First-principles data

bare α-Al2O3(0001), surface Al atom (bonded to 3 O, and to F of the adsorbate; 0.2 Å above the adsorbate-free surface's top heavy atom) beside intact adsorbed SF6, coverage 0.73 per nm² by PBEsol ΔSCF on r²SCAN+rVV10 geometries (remark: its lab check passed, but had no case like this) → ΔBE(Al 2p3/2) vs. the substrate peak 0.44 eV